| Formula | Symmetry | System | Method | Remark | Result | experimental value |
|---|---|---|---|---|---|---|
| silver mercury gallium telluride AgHg2GaTe4 | I-42m | (001) slab | the study of adsorption in HSE06 (starting from r2SCAN+rVV10's structures) | at this coverage | adsorption energy of H by HSE06 1.36 eV | - |
| calcium aluminum niobium oxide Ca2AlNbO6 | Fm-3m | - | r2SCAN+rVV10 | - | bulk modulus 195 GPa | - |
| zirconium molybdenum oxide ZrMo2O8 | P-3m1 | - | the RPA on parting layers (on PBEsol's orbitals, with optB86b-vdW's spacing and relaxation) | - | exfoliation energy by the RPA 23.7 meV/Å² | - |
| Co6GeB2 | Immm | dilute Zn dopant | DFT-r2SCAN | - | heat of solution of Zn 0.18 eV; heat of solution of Zn at saturation 0.30 eV; change of volume by one atom of Zn 0.1 Å³ | - |
| SrPb2(BO3)2 | P-3 | - | r2SCAN+rVV10 | - | computed band gap 3.53 eV | - |
| Ga4SnSb2Te | I-4 | - | HSE06+D3 | - | computed least direct gap 0.87 eV; computed band gap with spin-orbit coupling 0.50 eV; density 5.67 g/cm³; energy above competing phases 31 meV/atom | - |
| K5P3O10 | C2/c | - | r2SCAN+rVV10 | - | formation energy -2.48 eV/atom | - |
| BeSnP2 | I-42d | - | G0W0 with spin-orbit coupling | - | computed band gap 1.80 eV | - |
| La-Nd-Co compound LaNd2Co | Pnma | (021) slab | DFT-r2SCAN | - | surface energy 0.85 J/m2 | - |
| neodymium indium telluride Nd2InTe | Cmcm | - | r2SCAN+rVV10 | - | density 7.06 g/cm³; energy above competing phases -11 meV/atom; states at Fermi level 0.51 per eV per atom | - |
| cubic perovskite SrSiO3 | - | ion: O, by: vacancy, directions: 3 | a search for hops corrected in HSE06 (with a learned potential, which alone relaxed some or all structures) | here with no correction for the supercell's size | migration barrier for O by vacancies in all three directions, by HSE06 0.06 eV | - |
| NaAgGeO3 | P212121 | - | DFT-r2SCAN | - | magnetic moment 0.00 μB/atom | - |
| hafnium technetium antimonide HfTc2Sb | Fm-3m | (311) slab | r2SCAN+rVV10 | - | surface energy 2.23 J/m2 | - |
| Mn-Cu-Sn compound MnCu4Sn | F-43m | - | r2SCAN, for its lowest face | - | surface energy 1.39 J/m²; work function 4.01 eV | - |
| thallium iron molybdenum oxide TlFeMo2O8 | Pnma | - | r2SCAN+U+rVV10 | - | volume 14.8 Å³/atom | - |
| strontium manganese antimonide SrMn2Sb2 | P-3m1 | - | r2SCAN+rVV10 | - | largest atomic moment 4.24 μB; magnetisation 0.00 T | - |
| thulium nickel antimonide TmNiSb | F-43m | (210) slab, spin polarization neglected | DFT-r2SCAN | - | surface energy 1.52 J/m2 | - |
| AgCuCdSiS4 | I-4 | - | DFT-r2SCAN | - | formation energy -0.60 eV/atom | - |
| B1 TiC(100) slab | - | - | r2SCAN+rVV10 | - | work function 4.67 eV | work function 3.8 eV ((100) face) |
| ZnSb4(NH3)6S7 | P-1 | - | r2SCAN+D4 | - | shear modulus 9 GPa; Young's modulus 23 GPa | - |
| palladium zinc silicide Pd2ZnSi | P21 | - | DFT-r2SCAN | - | formation energy -0.55 eV/atom | - |
| Lu7Y8VO16(O2)8 | Cm | - | DFT-r2SCAN | - | density 7.02 g/cm³; energy above competing phases 110 meV/atom; cohesive energy 6.43 eV/atom | - |
| Sr3GeS4 | Pmn21 | (100) surface | HSE06, as a correction to r2SCAN+rVV10 | from the mean of two faces 1.2 eV apart | ionisation energy by HSE06 at the most stable face 4.33 eV; electron affinity by HSE06 1.56 eV | - |
| Mg-Ag-Cd compound MgAg2Cd2 | C2/m | - | DFT-r2SCAN | - | density 8.19 g/cm³; energy above competing phases 15 meV/atom; cohesive energy 2.03 eV/atom; states at Fermi level 0.23 per eV per atom | - |